Calculations on Co2MnW (Fm-3m, no. 225) with r²SCAN yield a maximum local magnetic moment of 3.52 Bohr magnetons, a saturation magnetisation μ_0M_s of 1.54 T, an abs((N_↑ − N_↓)/(N_↑ + N_↓)) at E_F of 34 % and an energetic preference for ferromagnetism over the lowest-lying alternative ordering of 123.2 meV per magnetic atom.
Calculations on Be4KNi8P3 (P4/mmm, no. 123) with r²SCAN (remark: the magnetic order is undecided) yield a maximum local magnetic moment of 0.27 Bohr magnetons, a saturation magnetisation μ_0M_s of 0.03 T, an abs((N_↑ − N_↓)/(N_↑ + N_↓)) at E_F of 0.00 % and an energetic preference for ferromagnetism over the lowest-lying alternative ordering of 1 meV per magnetic atom.
Calculations on thiospinel NiRh2S4 with r²SCAN (remark: the magnetic order is undecided) yield a maximum local magnetic moment of 0.62 Bohr magnetons, a saturation magnetisation μ_0M_s of 0.00 T, an abs((N_↑ − N_↓)/(N_↑ + N_↓)) at E_F of 0.00 % and an energetic preference for ferromagnetism over the lowest-lying alternative ordering of -7 meV per magnetic atom.
With r²SCAN, we obtain for vanadium diantimonide (VSb2) (I4/mcm, no. 140) a maximum local magnetic moment of 1.29 Bohr magnetons, a saturation magnetisation μ_0M_s of 0.00 T, an abs((N_↑ − N_↓)/(N_↑ + N_↓)) at E_F of 0.00 % and an energetic preference for ferromagnetism over the lowest-lying alternative ordering of -9 meV per magnetic atom.
Calculations on TbFeSi (P4/nmm) with r²SCAN (remark: 4f moments left out) yield a maximum local magnetic moment of 2.36 Bohr magnetons, a saturation magnetisation μ_0M_s of 0.00 T, an abs((N_↑ − N_↓)/(N_↑ + N_↓)) at E_F of 0.00 % and an energetic preference for ferromagnetism over the lowest-lying alternative ordering of -35 meV per magnetic atom. When it is measured, the saturation moment per atom is 1.37 μB (PbFCl type).
With r²SCAN+U, we obtain for Ni(HCO3)2 (P2_1/c, no. 14) a maximum local magnetic moment of 1.72 Bohr magnetons, a saturation magnetisation μ_0M_s of 0.00 T and an energetic preference for ferromagnetism over the lowest-lying alternative ordering of -1 meV per magnetic atom.
Calculations on I18Pb8Tb18Ti (Cm, no. 8) with r²SCAN+rVV10 (remark: 4f moments left out) yield a maximum local magnetic moment of 2.04 Bohr magnetons, a saturation magnetisation μ_0M_s of 0.00 T, an abs((N_↑ − N_↓)/(N_↑ + N_↓)) at E_F of 0.00 % and an energetic preference for ferromagnetism over the lowest-lying alternative ordering of -14 meV per magnetic atom.
Calculations on S3Sr2Y (P6_3/mmc, no. 194) with r²SCAN+rVV10 yield a maximum local magnetic moment of 0.22 Bohr magnetons, a saturation magnetisation μ_0M_s of 0.00 T and an energetic preference for ferromagnetism over the lowest-lying alternative ordering of -13 meV per magnetic atom.